Calculated properties

Formula & System & Method & Remark & Lowest-formation-energy charge state with the Fermi level at the valence band edge of amorphous InGaZn$_{4}$O$_{7}$ [e] & Stable defect charge for the Fermi level at the bottom of the conduction band of amorphous InGaZn$_{4}$O$_{7}$ [e] \\
\hline
interstitial-type O defect near the boundary of non-crystalline HfO$_{2}$ on non-crystalline InGaZn$_{4}$O$_{7}$ & distance to interface 2 = 4.0 Å, in a-InGaZn$_{4}$O$_{7}$, CN(O) = 1 at q = +2, CN(Zn) = 4 at q = -2 & HISS & one site in one model; shallow levels aren't counted & 2 & -2 \\